CsZr2P2 (I4/mmm) / PBE / formation energy per atom -0.83 eV/atom
CoZnO2 (No. 156), (0001) in-plane biaxial strain of -0.75% / PBE (remark: not the ground state; doubtful) / density of states N(E) averaged over approximately E_F ± 0.2 eV 0.367 states/eV per atom / spin polarization near the Fermi level -95.96 %
TaV4WC6 (No. 174) / r²SCAN / volume per atom 9.9 Å³/atom
Ru3Ir (No. 164) / r²SCAN / volume per atom 13.7 Å³/atom
YAlO3 (No. 155) / LDA / electron effective mass m* 0.51 m₀
AuAg (No. 194) / vdW-DF (remark: doubtful: it includes the strain energy of another functional's geometry) / formation energy per atom 0.29 eV/atom; vs measured: Ag0.5Au0.5 (alloy, Fm-3m): formation enthalpy = -0.95 kcal/mol (solid solution)
Zr2CN (No. 166) / LDA / volume per atom 12.1 Å³/atom
InGaAl2N4 (P-42m) / PBE / computed VBM–CBM gap 1.94 eV